N2 adsorbate on Mo(111) by RPBE//rev-vdW-DF2 (remark: the same calculation in rev-vdW-DF2 missed its lab check on binding energies) -> free energy of adsorption with harmonic vibrational contributions at 200 °C and 10 Pa 0.73 eV, free energy of adsorption with harmonic vibrational contributions at 300 °C and 10 Pa 0.98 eV, free energy of adsorption with harmonic vibrational contributions at 400 °C and 10 Pa 1.22 eV
C2H4 on CsCl-structured RuSi(110), mixed Ru/Si termination by rev-vdW-DF2 (remark: this method missed its lab check on binding energies) -> free energy of adsorption with harmonic vibrational contributions at 200 °C and 10 Pa 0.24 eV, free energy of adsorption with harmonic vibrational contributions at 300 °C and 10 Pa 0.48 eV, free energy of adsorption with harmonic vibrational contributions at 400 °C and 10 Pa 0.72 eV
cyclo[CH(SiI3)CHCHCHCH] adsorbed on Si-terminated NiSi2(111) by rev-vdW-DF2 (remark: this method missed its lab check on binding energies) -> free energy of adsorption with harmonic vibrational contributions at 200 °C and 10 Pa -0.09 eV, free energy of adsorption with harmonic vibrational contributions at 300 °C and 10 Pa 0.24 eV, free energy of adsorption with harmonic vibrational contributions at 400 °C and 10 Pa 0.56 eV
SiCl2(CH3)2 adsorbate on Cu(111) by optB88-vdW//rev-vdW-DF2 (remark: the same calculation in rev-vdW-DF2 missed its lab check on binding energies) -> free energy of adsorption with harmonic vibrational contributions at 200 °C and 10 Pa 0.65 eV, free energy of adsorption with harmonic vibrational contributions at 300 °C and 10 Pa 0.89 eV, free energy of adsorption with harmonic vibrational contributions at 400 °C and 10 Pa 1.12 eV
NO adsorbed on θ-CuAl2(001) with Al termination by r²SCAN+rVV10//rev-vdW-DF2 (remark: the same calculation in rev-vdW-DF2 missed its lab check on binding energies; some starts fell apart, so it may be short-lived) -> free energy of adsorption with harmonic vibrational contributions at 200 °C and 10 Pa -2.18 eV, free energy of adsorption with harmonic vibrational contributions at 300 °C and 10 Pa -1.92 eV, free energy of adsorption with harmonic vibrational contributions at 400 °C and 10 Pa -1.66 eV
NHNH adsorbed on Ir(111) by r²SCAN+rVV10//rev-vdW-DF2 (remark: the same calculation in rev-vdW-DF2 missed its lab check on binding energies) -> free energy of adsorption with harmonic vibrational contributions at 200 °C and 10 Pa -1.09 eV, free energy of adsorption with harmonic vibrational contributions at 300 °C and 10 Pa -0.83 eV, free energy of adsorption with harmonic vibrational contributions at 400 °C and 10 Pa -0.57 eV
Ru(dmpd)2 adsorbed on Ru(0001), dmpd: 2,4-dimethylpentadienyl by optB88-vdW//rev-vdW-DF2 (remark: the same calculation in rev-vdW-DF2 missed its lab check on binding energies) -> free energy of adsorption with harmonic vibrational contributions at 200 °C and 10 Pa 0.20 eV, free energy of adsorption with harmonic vibrational contributions at 300 °C and 10 Pa 0.48 eV, free energy of adsorption with harmonic vibrational contributions at 400 °C and 10 Pa 0.76 eV
cyclo[CH2CH2CH2CH2CH2CH2CHCH] adsorbate on PtSi(011) with Si termination (axes b < a < c) by optB88-vdW//rev-vdW-DF2 (remark: the same calculation in rev-vdW-DF2 missed its lab check on binding energies) -> free energy of adsorption with harmonic vibrational contributions at 200 °C and 10 Pa -0.46 eV, free energy of adsorption with harmonic vibrational contributions at 300 °C and 10 Pa -0.17 eV, free energy of adsorption with harmonic vibrational contributions at 400 °C and 10 Pa 0.12 eV
tmeda adsorbed on Al/Ni-terminated NiAl(110), tmeda: tetramethylethylenediamine by optB88-vdW//rev-vdW-DF2 (remark: the same calculation in rev-vdW-DF2 missed its lab check on binding energies) -> free energy of adsorption with harmonic vibrational contributions at 200 °C and 10 Pa -0.07 eV, free energy of adsorption with harmonic vibrational contributions at 300 °C and 10 Pa 0.23 eV, free energy of adsorption with harmonic vibrational contributions at 400 °C and 10 Pa 0.53 eV
adsorbed CH2CHCHCCCH2 on Al/Ir-terminated IrAl(110) by r²SCAN+rVV10//rev-vdW-DF2 (remark: the same calculation in rev-vdW-DF2 missed its lab check on binding energies) -> free energy of adsorption with harmonic vibrational contributions at 200 °C and 10 Pa -2.42 eV, free energy of adsorption with harmonic vibrational contributions at 300 °C and 10 Pa -2.09 eV, free energy of adsorption with harmonic vibrational contributions at 400 °C and 10 Pa -1.75 eV
SiBr4 adsorbed on the Si-terminated TiSi(210) surface (b < c < a) by r²SCAN+rVV10//rev-vdW-DF2 (remark: the same calculation in rev-vdW-DF2 missed its lab check on binding energies) -> free energy of adsorption with harmonic vibrational contributions at 200 °C and 10 Pa 0.51 eV, free energy of adsorption with harmonic vibrational contributions at 300 °C and 10 Pa 0.76 eV, free energy of adsorption with harmonic vibrational contributions at 400 °C and 10 Pa 1.00 eV
SiI3N(CH3)2 adsorbed on the Si-terminated NbSi2(10-12) surface by rev-vdW-DF2 (remark: this method missed its lab check on binding energies) -> free energy of adsorption with harmonic vibrational contributions at 200 °C and 10 Pa 0.43 eV, free energy of adsorption with harmonic vibrational contributions at 300 °C and 10 Pa 0.74 eV, free energy of adsorption with harmonic vibrational contributions at 400 °C and 10 Pa 1.04 eV
MoOI4(ads) on hex. MoSi2(10-11) (Si-term.) by optB88-vdW//rev-vdW-DF2 (remark: the same calculation in rev-vdW-DF2 missed its lab check on binding energies) -> free energy of adsorption with harmonic vibrational contributions at 200 °C and 10 Pa -2.30 eV, free energy of adsorption with harmonic vibrational contributions at 300 °C and 10 Pa -2.00 eV, free energy of adsorption with harmonic vibrational contributions at 400 °C and 10 Pa -1.70 eV
AlH2(N(CH3)2) adsorbed on Al-terminated Al3Ta(110) by r²SCAN+rVV10//rev-vdW-DF2 (remark: the same calculation in rev-vdW-DF2 missed its lab check on binding energies) -> free energy of adsorption with harmonic vibrational contributions at 200 °C and 10 Pa -1.33 eV, free energy of adsorption with harmonic vibrational contributions at 300 °C and 10 Pa -1.05 eV, free energy of adsorption with harmonic vibrational contributions at 400 °C and 10 Pa -0.77 eV
adsorbed HCN on Al/Rh-terminated RhAl(110) by RPBE//rev-vdW-DF2 (remark: the same calculation in rev-vdW-DF2 missed its lab check on binding energies) -> free energy of adsorption with harmonic vibrational contributions at 200 °C and 10 Pa 0.66 eV, free energy of adsorption with harmonic vibrational contributions at 300 °C and 10 Pa 0.91 eV, free energy of adsorption with harmonic vibrational contributions at 400 °C and 10 Pa 1.16 eV
chd adsorbed on Si/Ti-terminated C54-TiSi2(131) (axes a < b < c), chd: 1,3-cyclohexadiene by rev-vdW-DF2 (remark: this method missed its lab check on binding energies) -> free energy of adsorption with harmonic vibrational contributions at 200 °C and 10 Pa -0.48 eV, free energy of adsorption with harmonic vibrational contributions at 300 °C and 10 Pa -0.20 eV, free energy of adsorption with harmonic vibrational contributions at 400 °C and 10 Pa 0.08 eV
Rh(MeCp)(chd) adsorbed on Rh(111), chd: 1,3-cyclohexadiene by optB88-vdW//rev-vdW-DF2 (remark: the same calculation in rev-vdW-DF2 missed its lab check on binding energies) -> free energy of adsorption with harmonic vibrational contributions at 200 °C and 10 Pa -0.08 eV, free energy of adsorption with harmonic vibrational contributions at 300 °C and 10 Pa 0.19 eV, free energy of adsorption with harmonic vibrational contributions at 400 °C and 10 Pa 0.45 eV
Si-terminated IrSi(011) slab (axes b < a < c) carrying adsorbed I2 by rev-vdW-DF2 (remark: this method missed its lab check on binding energies; some starts fell apart, so it may be short-lived) -> free energy of adsorption with harmonic vibrational contributions at 200 °C and 10 Pa 0.03 eV, free energy of adsorption with harmonic vibrational contributions at 300 °C and 10 Pa 0.26 eV, free energy of adsorption with harmonic vibrational contributions at 400 °C and 10 Pa 0.49 eV
cyclic CH2CH2CH2CH2CHCH adsorbed on the W(110) surface by optB88-vdW//rev-vdW-DF2 (remark: the same calculation in rev-vdW-DF2 missed its lab check on binding energies) -> free energy of adsorption with harmonic vibrational contributions at 200 °C and 10 Pa -0.42 eV, free energy of adsorption with harmonic vibrational contributions at 300 °C and 10 Pa -0.14 eV, free energy of adsorption with harmonic vibrational contributions at 400 °C and 10 Pa 0.13 eV
Al(CH3CH(CH2)CH3)Br2 adsorbed on Al-terminated Al3Ti(110) by r²SCAN+rVV10//rev-vdW-DF2 (remark: the same calculation in rev-vdW-DF2 missed its lab check on binding energies) -> free energy of adsorption with harmonic vibrational contributions at 200 °C and 10 Pa -0.67 eV, free energy of adsorption with harmonic vibrational contributions at 300 °C and 10 Pa -0.38 eV, free energy of adsorption with harmonic vibrational contributions at 400 °C and 10 Pa -0.10 eV
cyclo[CH2CH2CH2CHCH] adsorbed on Ni/Si-terminated NiSi(010) (axes b < a < c) by optB88-vdW//rev-vdW-DF2 (remark: the same calculation in rev-vdW-DF2 missed its lab check on binding energies) -> free energy of adsorption with harmonic vibrational contributions at 200 °C and 10 Pa -0.55 eV, free energy of adsorption with harmonic vibrational contributions at 300 °C and 10 Pa -0.26 eV, free energy of adsorption with harmonic vibrational contributions at 400 °C and 10 Pa 0.02 eV
Ru(tmm)(CO)3 adsorbed on Al-terminated RuAl(100), tmm: trimethylenemethane by rev-vdW-DF2 (remark: this method missed its lab check on binding energies) -> free energy of adsorption with harmonic vibrational contributions at 200 °C and 10 Pa -0.18 eV, free energy of adsorption with harmonic vibrational contributions at 300 °C and 10 Pa 0.11 eV, free energy of adsorption with harmonic vibrational contributions at 400 °C and 10 Pa 0.39 eV